Task: estimate the r²SCAN result for Ni₉Pt₂Cu in P4/mmm.
Answer: local magnetic moment on Pt 0.37 μ_B

Task: estimate the r²SCAN+rVV10 result for Tl₂CeAcSe₄ in P2/m.
Answer: local magnetic moment on Ce 1.02 μ_B

Task: estimate the r²SCAN result for Ta₃Fe₂Ru in P4/mmm.
Answer: local magnetic moment on Fe 1.79 μ_B

Q: What does r²SCAN give for AgCu₃Cr₈Se₁₆ in R3m?
A: The local magnetic moment on Ag is -0.08 μ_B.

Q: What does r²SCAN give for Ti₂MnFePt₂Ga₂ in P4̄m2?
A: The local magnetic moment on Ti is 0.14 μ_B, the local magnetic moment on Mn is 3.65 μ_B and the local magnetic moment on Fe is -2.36 μ_B.

Task: estimate the r²SCAN+U result for LiCeO₂ in P2₁/c.
Answer: local magnetic moment on Ce 0.93 μ_B

Q: What does r²SCAN give for Fe3NiPt12 in P4/mmm?
A: The local magnetic moment on Ni is 0.90 μ_B.

Q: What does r²SCAN+U give for TaMoO₄ in I4₁md?
A: The local magnetic moment on Mo is 0.56 μ_B.

Task: estimate the r²SCAN result for Fe₆GeSi in P4/mmm.
Answer: local magnetic moment on Ge -0.13 μ_B and local magnetic moment on Si -0.16 μ_B

Task: estimate the r²SCAN result for K₃Yb(BO₃)₂ in Pnnm.
Answer: local magnetic moment on Yb 0.94 μ_B

Task: estimate the r²SCAN+rVV10 result for C10H32CuN2O14P4 in P-1.
Answer: local magnetic moment on Cu 0.74 μ_B

Q: What does r²SCAN give for Mn₂TaSi in Fm3̄m?
A: The local magnetic moment on Mn is 0.65 μ_B, the local magnetic moment on Ta is -0.18 μ_B and the local magnetic moment on Si is -0.03 μ_B.